Simulation summary

| Crystal | Case | Theory | Remark | Result |
|---|---|---|---|---|
| Si$_{3}$N$_{4}$/Si(001) | N atom (bonded to 3 Si at 1.71 to 1.76 Å; 2.6 Å from the defect's centre; 0.1 Å into the amorphous Si3N4 from the interface) at an N dangling bond (backed by two Si) with O in place of the N (charge 0; 0.6 Å into the amorphous Si3N4 from the interface) in a stack | PBEsol ΔSCF on HSE06 geometries | atoms' shifts narrowly missed their lab check; one small model of the interface | N 1s binding energy shift with respect to the same atom without the defect -0.22 eV; N 1s core-level shift in the initial-state approximation, with respect to the same atom in the absence of the defect -0.26 eV; N 1s chemical shift due to final-state effects, relative to the same atom in the defect-free system 0.04 eV |
| Al$_{2}$O$_{3}$ on Si$_{3}$N$_{4}$ (both amorphous) | N atom (bonded to 2 Si at 1.71 to 1.73 Å and 1 Al at 1.89 Å; 0.2 Å into the amorphous Al2O3 from the interface) in a stack | HSE06 ΔSCF | atoms' shifts narrowly missed their lab check; one small model of the interface; the band offset between the layers probably has the wrong sign | N 1s binding energy shift relative to the average inside the amorphous Si$_{3}$N$_{4}$ -0.39 eV |
| clean monoclinic HfO$_{2}$($\bar{1}$11) surface | N atom (in C9H17HfN2; bonded to 2 C and Hf, and to Hf of the surface; one of 2 alike) of the adsorbed product of the step HfCp(NMe2)3 → Hf(C5H5)(NMe2)2* + NMe2*, surface concentration Γ = 0.76 nm⁻² | r2SCAN ΔSCF on r2SCAN+rVV10 geometries | not checked against measurements; the product may have lower forms | BE(N 1s) − BE(N 1s of N bound to 2 C and one Hf in gas-phase HfCp(NMe2)3) 0.34 eV; initial-state component of the N 1s chemical shift with respect to N with one Hf and 2 C neighbours in cyclopentadienyl tris(dimethylamino)hafnium vapour 1.32 eV; final-state (relaxation) contribution to the N 1s binding-energy shift vs N bound to 2 C and one Hf in gaseous CpHf(NMe2)3 -0.98 eV |
| Ru(0001) slab with an ordered (2×2) overlayer of O adatoms in threefold hcp positions (¼ monolayer) | N atom (bonded to 2 C and Ta; one of 5 alike) of intact adsorbed Ta(NMe2)5, surface concentration Γ = 0.99 nm⁻² | r2SCAN ΔSCF on r2SCAN+rVV10 geometries | not checked against measurements; the hole is probably overscreened in this small cell | core-level N 1s binding-energy shift (relative to N bonded to 2 C and Ta in gaseous Ta(NMe2)5, 1.44, 1.45 and 2.03 Å from its heavy neighbours, after adding the adsorbate-free surface's work function) 0.30 eV; final-state (screening) part of the N 1s shift (relative to N bonded to 2 C and Ta in gaseous Ta(NMe2)5, 1.44, 1.45 and 2.03 Å from its heavy neighbours, after adding the adsorbate-free surface's work function) -1.65 eV |